SrNiSi (P4/nmm) ((001) in-plane biaxial strain of -1%) was studied in r2SCAN, where its minimum optical phonon frequency ω_min at the Γ point (imaginary modes negative) equals 85.56 cm-1. Within HSEsol, Ba2PtCuN (P4/mmm) is found to have a minimum optical phonon frequency ω_min at the Γ point (imaginary modes negative) of 42.63 cm-1. Within r2SCAN, ordered In0.25Al0.75As (P-43m) (+1.6% [001] uniaxial strain) is found to have a minimum optical phonon frequency ω_min at the Γ point (imaginary modes negative) of 76.05 cm-1, an isotropic average of the lattice thermal conductivity tensor at room temperature of 30.67 W/(m·K), a lattice thermal conductivity κ⊥ (normal to c) at room temperature of 30.45 W/(m·K), a c-axis lattice thermal conductivity at room temperature of 31.12 W/(m·K) and a direction-averaged lattice contribution to the thermal conductivity at room temperature with every element isotopically pure of 30.76 W/(m·K). Ba2BiTaO6 (C2/m) was studied in PBEsol, where its minimum optical phonon frequency ω_min at the Γ point (imaginary modes negative) equals 61.90 cm-1, its ε∞ (isotropic average) equals 5.680 and its n_avg (long-wavelength limit, mean over directions) equals 2.383. Na3InI2Cl4 (P-1) (+1% biaxial strain in the (001) plane) was studied in HSE06, where its minimum optical phonon frequency ω_min at the Γ point (imaginary modes negative) equals 16.65 cm-1. ScLiS2 (P3m1) was studied in HISS+SOC, where its minimum optical phonon frequency ω_min at the Γ point (imaginary modes negative) equals 171.9 cm-1. Within PBEsol, ScFeO3 (Amm2) (using the TiFeO3 cell parameters) is found to have a minimum optical phonon frequency ω_min at the Γ point (imaginary modes negative) of 142.7 cm-1. Within rVV10, Pt3Se4Te2 (P3m1) (at 1 GPa) is found to have a minimum optical phonon frequency ω_min at the Γ point (imaginary modes negative) of 31.98 cm-1. Ga3BP4 (R3m) was studied in GFN1-xTB (tight binding), where its minimum optical phonon frequency ω_min at the Γ point (imaginary modes negative) equals 59.84 cm-1. Within LDA, Sn2AsTe (R-3m) is found to have a minimum optical phonon frequency ω_min at the Γ point (imaginary modes negative) of 46.95 cm-1. Within HSE06, Rh3Ir (Pm-3m) (+1.5% uniaxial strain along [001]) is found to have a minimum optical phonon frequency ω_min at the Γ point (imaginary modes negative) of 160.1 cm-1. Within PET-MAD-S 1.6+D3(BJ) (machine-learned potential), CdHg5S4Te2 (P3m1) (+1% [11-20] uniaxial strain) is found to have a minimum optical phonon frequency ω_min at the Γ point (imaginary modes negative) of 14.60 cm-1. ordered Ge0.25Si0.75 (P-3m1) was studied in GFN1-xTB (tight binding), where its minimum optical phonon frequency ω_min at the Γ point (imaginary modes negative) equals 57.72 cm-1. Within rVV10, ordered Zr0.5Ti0.5Te2 (P2/m) (+2.4% biaxial strain in (100), no Poisson relaxation) is found to have a minimum optical phonon frequency ω_min at the Γ point (imaginary modes negative) of 53.38 cm-1. Within HISS, WIrTiAl (F-43m) (using the NbIrTiAl cell parameters) is found to have a minimum optical phonon frequency ω_min at the Γ point (imaginary modes negative) of 67.87 cm-1. Within HSE06, HfCu4Pt (F-43m) is found to have a minimum optical phonon frequency ω_min at the Γ point (imaginary modes negative) of 91.97 cm-1.